Calculated properties

| compound | space group | case | measured | theory | remark | result |
|---|---|---|---|---|---|---|
| TiGeO<sub>4</sub> | Cmmm, No. 65 | Pd dopant on a Ge site (PdGe), 1 out of 4 | - | PBEsol0 | - | calculated widest gap near the Fermi level 3.131 eV; calculated gap between filled and empty levels 3.131 eV |
| lithium aluminum gallium oxide Li<sub>3</sub>Al<sub>2</sub>GaO<sub>6</sub> | P31m, No. 157 | (10-10) slab, 4.6 Å thick film | - | MACE-MPA-0 (machine-learned potential) | - | surface energy 1.13 J/m2 |
| niccolite (NiAs) | - | - | - | PBE | - | density of states within about 0.4 eV of the Fermi level 0.611 states/eV per atom |
| C14 ScMn<sub>2</sub> | - | - | - | PBEsol | - | formation energy -0.18 eV/atom |
| SnGeSi4 | Cm | - | - | PET-OMAD-S (machine-learned potential) | - | lowest optical phonon at the zone centre (negative if imaginary) 72.90 cm⁻¹ |
| ScInO3 | R-3 | - | - | PBEsol | - | electron effective mass 0.42 m_e |
| Bi<sub>4</sub>PO<sub>4</sub>Cl | C2/m, No. 12 | - | - | PBEsol | - | shear modulus (Hill average) 37.68 GPa; Young's modulus (Hill average) 94.11 GPa |
| barium strontium titanium oxide BaSrTi<sub>2</sub>O<sub>6</sub> | Fm-3m, No. 225 | - | - | PBE+U | - | volume 12.8 Å³/atom |
| W2SiGe3 | Amm2 | - | - | PET-MAD-S 1.6 (machine-learned potential) | - | shear modulus (Hill average) 145.2 GPa; Young's modulus (Hill average) 344.2 GPa |
| W3S3TeSe2 | Cm | - | - | rev-vdW-DF2 | - | lowest optical phonon at the zone centre (negative if imaginary) 101.2 cm⁻¹ |
| body-centered tetragonal ZnO | - | neutral missing Zn atom (VZn), calculated in a cell of 32 atoms | - | LDA | doubtful: the moment doesn't fit the electron count, so bands are partly filled on this k-mesh | net spin moment of the cell 1.223 μB; largest spin moment on one atom 0.145 μB |
| NaH4PO5 | P21/m | - | - | PBEsol | - | volume 9.5 Å³/atom |
| antifluorite K<sub>2</sub>O(110) surface | - | 6.7 Å thick film | - | r²SCAN | - | calculated band gap 1.31 eV |
| fluorite-type LuH2 | Fm-3m | (110) surface, 7.1 Å film | - | revPBE+D3(BJ) | - | work function 1.81 eV |
| protactinium oxide PaO<sub>2</sub> | Fm-3m, No. 225 | - | - | LDA | - | density of states within about 0.4 eV of the Fermi level 1.012 states/eV per atom |
| hafnium zirconium tantalum telluride HfZrTa<sub>2</sub>Te<sub>8</sub> | P2/m, No. 10 | - | - | r²SCAN+D3(BJ) | - | lattice constant a 6.628 Å; lattice constant b 3.825 Å; lattice constant c 13.58 Å |
| lithium nickel oxide LiNiO<sub>2</sub> | I4<sub>1</sub>/amd, No. 141 | (001) slab, 8.3 Å thick film | - | PBE | - | mean distance to the nearest neighbour 1.934 Å; distance between the film's outermost nuclei 6.804 Å; shortest distance between two atoms 1.889 Å |
| scandium gallium aluminum nitride ScGa<sub>2</sub>AlN<sub>4</sub> | P-42m, No. 111 | neutral Al-on-Ga antisite defect (AlGa), calculated in a cell of 32 atoms | - | PBE | - | calculated widest gap near the Fermi level 2.457 eV; calculated gap between filled and empty levels 2.457 eV |
| MnP-type NiGe(100) surface | - | 10.6 Å thick film | - | PBEsol | - | work function 4.72 eV |
| La<sub>2</sub>Ni<sub>2</sub>In intermetallic | P4/mbm, No. 127 | - | - | PET-OMat-S (machine-learned potential) | - | formation energy -0.45 eV/atom |
| platinum palladium silicide PtPdSi | C2/m, No. 12 | (010) slab, 3.9 Å thick film | - | PBEsol | - | work function 5.20 eV |
| Rh(001) surface | - | 15.2 Å thick film | - | PBEsol | - | surface energy 2.76 J/m2 |
| lithium indium tungsten oxide LiInW<sub>2</sub>O<sub>6</sub> | Fm-3m, No. 225 | - | - | PET-MAD-S 1.6 (machine-learned potential) | - | volume 12.1 Å³/atom |
| 3C-GeC | - | - | - | HSE06 | - | calculated band gap 2.40 eV |
| YHfZr<sub>2</sub> intermetallic | P3m1, No. 156 | - | - | PBE | - | density of states within about 0.4 eV of the Fermi level 1.135 states/eV per atom |
| tetrataenite (FeNi) | - | (110) slab, 8.7 Å thick film | - | PBEsol | - | mean distance to the nearest neighbour 2.450 Å; distance between the film's outermost nuclei 7.014 Å; shortest distance between two atoms 2.430 Å |
| Sb<sub>2</sub>Se<sub>3</sub> | Pnma, No. 62 | - | electron mass = 2.2 m_e | PBE+D3(BJ) | doubtful: the k-points may have missed a band edge, or a crossing of bands | electron effective mass 0.51 m_e |
| Ge<sub>7</sub>C | P-43m, No. 215 | - | - | r²SCAN | - | volume 19.8 Å³/atom |
| SnPbSe2 | P4/mmm | - | - | TPSS | - | volume 28.7 Å³/atom |
| ordered FeSn<sub>0.5</sub>Si<sub>0.5</sub> | P-6m2, No. 187 | - | - | PET-OMat-S (machine-learned potential) | - | volume 15.4 Å³/atom |
| strontium chromium nitride Sr<sub>3</sub>CrN<sub>3</sub> | P6<sub>3</sub>/m, No. 176 | (0001) slab, 10.5 Å thick film | - | PBE | doubtful | mean distance to the nearest neighbour 2.113 Å; distance between the film's outermost nuclei 7.829 Å; shortest distance between two atoms 1.726 Å |
| MgSe2O5 | Pbcn | neutral Mg vacancy, 32-atom cell, from the pure elements | - | MACE-MPA-0 (machine-learned potential) | - | formation energy 7.77 eV |